Bi2OS2 [P4/nmm, tetragonal]; rev-vdW-DF2; total magnetic moment per atom 0.0 μB per atom
NaSbTe2 [R-3m, rhombohedral]; DFT-HSE06; frequency of the most intense IR-active phonon with the HSE06 hybrid functional 52 1/cm; HSE06 IIR of the most intense line 1823 km/mol per formula unit; total IR intensity per unit volume (HSE06) 17.59 km/mol per Å³; HSE06 intensity of the strongest IR band as a share of the total IR intensity 82 %; maximum phonon frequency ω_max at Γ (HSE06, no NAC) 168 1/cm
Ta5Mn3 [P4/mmm, tetragonal]; DFT-r2SCAN; volume 15 A^3/atom
SrSb3O6 [R-3, rhombohedral], wavelength: 633, thickness: 10; DFT-PBEsol; integrated solar absorptance A_sol of an optically flat surface 75 %; daylight transmittance at a film thickness of 10 nm 82 %; spectral width of the hyperbolic region 0.34 eV; reflectance difference between polarizations at 633 nm 8 points
Mg2AlAsN4 [Pmn21, orthorhombic]; DFT-r2SCAN; shear modulus 87 GPa; modulus of elasticity in tension 220 GPa
La3Cu2Sn3 [Cmcm, orthorhombic]; DFT-r2SCAN; volume 26 A^3/atom
RaTaSe3 [P63/mmc, hexagonal]; r²SCAN+rVV10; ωp,a 1.34 eV; plasma frequency for light polarized along b 1.34 eV; ωp (E ∥ c) 3.00 eV; largest principal plasma frequency 3.00 eV
Pa2Co6B [Fm-3m, cubic], (111)-oriented surface; DFT-r2SCAN; surface formation energy 1.9 J m-2
A15 V3Si, (210)-oriented surface; DFT-PBEsol; surface formation energy 2.8 J m-2
Rb4MgCl6 [R-3c, rhombohedral]; the Bethe-Salpeter equation (on r²SCAN's bands); Eb^BSE (lowest singlet exciton) 0.990 eV; singlet–triplet exchange splitting of the lowest exciton 115.5 meV; oscillator strength of the first bright exciton along its strongest polarization direction 5.4 per nm³; total oscillator strength per unit volume of the lowest-energy bright exciton 3.59 per nm³; energy difference ΔE between the first non-dark singlet state and the lowest singlet state 41 meV; energy of the first bright exciton relative to the lowest singlet exciton 41 meV
ordered CdSe0.25S0.75 [Pmn21, orthorhombic]; phonons at Γ and the response to a field (r²SCAN+rVV10); εs (AMSET input) 9.0; effective polar-mode energy Epo 34 meV
ZnO [F-43m, cubic]; DFT-r2SCAN; E_form -1.6 eV per atom; vs experiment: ZnO (P63mc): formation enthalpy = -350.46 kJ/mol (single crystal, 298.15 K, calorimetry)
CsPb3Bi [I4mm, tetragonal]; DFT-r2SCAN; volume 40 A^3/atom
Bi2GeO5 [Cmc21]; HSE06 with spin-orbit coupling where it matters, at 300 K; density of states effective mass for electrons mde with the HSE06 hybrid functional 0.60 m₀
Mg2Ga2SeS4 [P-3m1, trigonal]; rev-vdW-DF2; total magnetic moment per atom 0.0 μB per atom
CuFeIrS4 [Imma]; DFT-r2SCAN; bulk modulus 109 GPa
BaFe2OS2 [Pmmn, orthorhombic]; DFT-HSE06; computed E_gap 2.5 eV
ScTc [Pmma]; DFT-r2SCAN; volume 17 A^3/atom
SrAlSiN3 [Cc, monoclinic], temperature: 600, bands: hse06, carriers: holes, doping: 19; AMSET without the carriers' screening of phonons (r²SCAN's bands fitted to HSE06's, with spin-orbit coupling); hole mobility at 600 K (AMSET) 6 cm²/Vs; hole mobility μh at 600 K along the second-highest-mobility axis (AMSET) 4 cm²/Vs; POP share of the total hole scattering rate at 600 K (pure crystal) 97 %; Fröhlich scattering rate for holes in the pristine material at 600 K 278.0 per ps; hole drift mobility μ computed using AMSET at a carrier density of 10¹⁹ cm⁻³ and 600 K 5 cm²/Vs; AMSET-predicted p-type electrical conductivity at a carrier density of 10¹⁹ cm⁻³ and T = 600 K 9 S/cm
CaB4 [Pnma], temperature: 300, mass of: Ca, mass: 24.3; Boltzmann equation in r²SCAN, with Ca's mass set to 24.3; mean relative phonon linewidth at room temperature (BTE, r2SCAN, one element's mass changed) 0.50 %; wave-like tunneling fraction of the lattice thermal conductivity at room temperature from the Boltzmann transport equation in r2SCAN with the mass of one element altered 1.00 %; Γ_4ph/Γ_total of heat-carrying phonons at room temperature (r2SCAN, BTE, mass of one element changed) 2.0 %; κ-weighted median phonon MFP at room temperature with mass substitution on one element (Boltzmann transport, r2SCAN meta-GGA) 85.8 nm
Sc3Pt2In3 [Cmcm, orthorhombic]; DFT-r2SCAN; bulk modulus 93 GPa
InSe [Pnnm]; G₀W₀@r²SCAN (with r²SCAN's spin-orbit coupling added); computed Eg^dir (G0W0+SOC) 1.92 eV; computed direct QP gap minus fundamental QP gap (G_0W_0, SOC included) 0.58 eV
MgFeCr4O8 [F-43m]; DFT-r2SCAN; E_form -2.4 eV per atom
ZnFeGaO4 [Imma]; Meep, on r²SCAN with the gap of HSE06; wire-grid PER at 248 nm 7.5 dB; wire-grid polarizer transmittance at 248 nm 76 %